- YSc2Al2N5 in R3m: MACE-MPA-0+D3(BJ) (machine-learned potential) lowest optical phonon at the zone centre (negative if imaginary) 113.8 cm⁻¹